r2SCAN+rVV10 run on Mo2S8TaV (No. 44) finished: density of states within about 0.4 eV of the Fermi level = 0.155 states/eV per atom, spin polarisation near the Fermi level = -45.47 %, largest spin moment on one atom = 1.228 μB
r2SCAN run on Al2Pd (No. 225), substitutional tin impurity at the palladium site, 1 in 16 (remark: doubtful) finished: density of states within about 0.4 eV of the Fermi level = 0.326 states/eV per atom
HSE06 run on antiperovskite CNi3Zn, substitutional copper impurity at the zinc site, 1 in 8 finished: density of states within about 0.4 eV of the Fermi level = 0.475 states/eV per atom
r2SCAN run on Cu2HfIn2Ni2Ti (No. 115), neutral titanium-on-nickel antisite defect, 32-atom cell finished: density of states within about 0.4 eV of the Fermi level = 0.459 states/eV per atom, spin polarisation near the Fermi level = -2.59 %, net spin moment of the cell = 3.513 μB, largest spin moment on one atom = 1.473 μB